compound	system	functional	remark	¹⁴N isotropic hyperfine coupling constant [MHz]	¹⁴N anisotropic hyperfine constant b (A∥ = a + 2b) [MHz]
aluminum nitride (AlN)	substitutional O impurity at the N site complexed with a substitutional Ge impurity at the Al site (ON–GeAl), charge +1, spin 1/2, about Cs symmetry, nucleus: N with 1 Ge at 1.89 Å and 3 Al at 1.90 to 1.93 Å, 1.89 Å from the atom with the most spin, mean of 2 alike	r²SCAN on HSE06 geometries	this charge is never the stable one; in a test radical the isotropic part was over 25% off the all-electron value	27.5	4.59